* HfAl₂O₅ in non-crystalline form, one He atom: PBE0-D3(BJ) on r2SCAN+rVV10 geometries (remark: not checked against measurements; a learned potential made the glass) solution energy at the most stable site (relative to the free gas, negative if bound, median of 5 cells) 0.27 eV
* electron-impact fragmentation of SiFClI gas into the cation SiFCl⁺ and the atomic anion I⁻: CCSD(T)//ωB97X-D3(BJ) (remark: not checked against measurements) reaction threshold energy from thermochemistry at 0 K 8.37 eV
* wurtzite CdS [P63mc], Sb on S's site, with the pure elements as reservoirs: DFT-HSE06 (remark: not checked against measurements) E_form (EF at midgap) 3.04 eV, q minimizing the formation energy E_f(q) at EF = Eg/2 above the VBM 0.00 e, formation energy at the VBM for charge state +3 1.21 eV, formation energy at the VBM for charge state +1 2.42 eV, formation energy at the VBM for charge state 0 3.04 eV, formation energy at the VBM for charge state -1 4.32 eV
* aqueous cleavage of the Si-O bond of Si(C3H7)(OH)2-OSiH3 (a cluster model of a low-k film or a silane's monolayer) by HF, 3 additional explicit water molecules, 1 M etchant, associative mechanism: r2SCAN-D4/SMD//B3LYP-D4 (remark: this method missed its lab check) Gibbs energy change ΔG for forming the prereaction complex from the separated reactants at 25 °C 11.7 kJ mol⁻¹, Gibbs energy of activation for TS1 measured from the separated reactants (Si-F formation and H transfer, 25 °C) 59.5 kJ mol⁻¹, G(first intermediate, adduct) − G(separated reactants) at 25 °C 54.1 kJ mol⁻¹, Gibbs energy ΔG of the 2nd intermediate (addition complex) relative to the infinitely separated reactants at 25 °C 46.9 kJ mol⁻¹, ΔG of the product complex vs. separated reactants (25 °C) 7.9 kJ mol⁻¹
* monoclinic InGaZnO₄ [P2/m], H–Sn complex (Hᵢ–Sn_Ga), cation-ordered structure, total magnetic moment 1 μB for q = +1 and 0 μB for q = 0, metastable configuration at q = +1: HISS (remark: one charge is never the lowest (negative U); the pair isn't bound at some charges) ΔQ (+1/0) 3.97 amu^½ Å, max. atomic displacement, +1/0 0.78 Å
* bare Mo(110), reaction benzotriazole → C6H4N3* + H* (by N-H scission), 1.12 nm² cell, gas at 10 Pa: transition-state theory on rev-vdW-DF2//r2SCAN+rVV10 (remark: this method missed its lab check on sticking probabilities; with estimated vibrations) log10 of the net rate per site in s⁻¹ at 150 °C, ignoring competing reactions 3.1, log10 of the net rate per site in s⁻¹ at 250 °C, ignoring competing reactions 4.2, log10 of the net rate per site in s⁻¹ at 350 °C, ignoring competing reactions 4.3, log10 of the net rate per site in s⁻¹ at 450 °C, ignoring competing reactions 4.3
* Rh [Fm-3m], B step (close-packed, with a triangular microfacet) on the (111) surface, unreconstructed, one layer high, from the vicinal (553) surface with terraces 10.0 Å wide, mean over the Rh atoms with 9 neighbours within 3.20 Å: DFT-PBEsol atomic shift from the bulk-truncated position perpendicular to the vicinal plane (positive toward the vacuum) -0.05 Å, average bond length change relative to bulk -0.9 %, occupied d-band center relative to the Fermi level -2.61 eV
* MoOBr on Mo/N-terminated β-Mo₂N(001): optB88-vdW//rev-vdW-DF2 (remark: the same calculation in rev-vdW-DF2 missed its lab check) adsorbate binding energy (negative = attractive) -5.92 eV, E_f (vs. Mo(s), HBr(g), H₂O(g), H₂(g)) -2.82 eV
* gas-phase dissociative electron attachment e⁻ + AlF3(NHMe2) → AlF2(NHMe2) + F⁻: r2SCAN-D4//ωB97X-D3(BJ) (remark: not checked against measurements) reaction threshold energy from thermochemistry at 0 K 3.75 eV
* Ta(NH)Br₄* → TaNBr₄* + H* on the N-terminated ε-TaN(101̄1) surface: harmonic transition-state theory on optB88-vdW//rev-vdW-DF2 (remark: the same calculation in rev-vdW-DF2 missed its lab check on barriers) lg(k_fwd/s⁻¹) at 200 °C 3.6, lg(k_fwd/s⁻¹) at 300 °C 5.3, lg(k_fwd/s⁻¹) at 400 °C 6.5, lg(k_rev/s⁻¹) at 300 °C, site-normalised, unit coverages -3.5
* tetragonal TiAl [P4/mmm], randomly placed Al vacancies, Al-site fraction 12%, overall site fraction 5.9/100: DFT-PBEsol density 3.84 g/cm^3, ΔV/V0 vs. the defect-free crystal with equal site count (uncertainty ≥ 0.5 percentage points) -1.9 %
* monoclinic HfO2 [P21/c], interstitial Ta, charge +2, spin 1/2, about C1 symmetry, nucleus: O with 1 Ta at 2.12 Å and 4 Hf at 2.13 to 2.44 Å, 2.12 Å from the atom with the most spin: DFT-HSE06 isotropic hyperfine interaction with the oxygen-17 nucleus -6.46 MHz, ¹⁷O axial hyperfine parameter b with A∥ = a + 2b -2.71 MHz, Voronoi spin population of the atom 0.025 electrons, integrated s spin density inside the atomic PAW sphere 0.001 electrons, integrated p spin density inside the atomic PAW sphere 0.009 electrons
* Be + Re system (two neutral atoms in free space), lowest electronic state found, interaction energy divided by the bare nuclear Coulomb repulsion: scalar-relativistic r2SCAN (remark: not checked against measurements) screening function at an interatomic distance of 0.45 Å 0.0684, screening function at an interatomic distance of 0.5 Å 0.0554, screening function at an interatomic distance of 0.6 Å 0.0374
* α-Al2O3 [R-3c], Nb on Al's site, in its lowest form at each charge: DFT-HSE06 (remark: the supercell may bias an open shell's anisotropy; not checked against measurements) change in defect formation energy at -1.5% volumetric strain under hydrostatic deformation, charge state 0 257 meV, change in defect formation energy at +1.5% volumetric strain under hydrostatic deformation, charge state 0 -249 meV, formation enthalpy change of the defect in charge state 0 with -2% equibiaxial strain in the (001) plane 572 meV, formation enthalpy change of the defect in charge state 0 with +2% equibiaxial strain in the (001) plane -556 meV, formation energy at -1% strain under [100] uniaxial stress relative to the unstrained crystal, charge state 0, energetically most favourable orientation 98 meV, formation energy at +1% strain under [100] uniaxial stress relative to the unstrained crystal, charge state 0, energetically most favourable orientation -100 meV
* gaseous RhI, name: rhodium monoiodide: r2SCAN-D4//ωB97X-D3(BJ) (remark: not checked against measurements; includes a large, rough spin-orbit shift; a ground state's spin is unsure) adiabatic ionization potential 8.12 eV
* hexagonal YAuSn [P6₃mc], r²SCAN geometry: r2SCAN+SOC + Boltzmann transport with a constant relaxation time (remark: the same calculation in r2SCAN missed its lab check on Hall coefficients for a constant mean free path; the mean Hall coefficient's sign depends on the scattering that is assumed) weak-field ordinary Hall coefficient at 295 K with the magnetic field along the a axis 138 ×10⁻¹⁰ m³/C, ordinary Hall resistivity per unit field ρH/B at 295 K for weak B along c (negative for electron-like conduction) 210 ×10⁻¹⁰ m³/C, directionally averaged low-field Hall coefficient R0 at T = 295 K 162 ×10⁻¹⁰ m³/C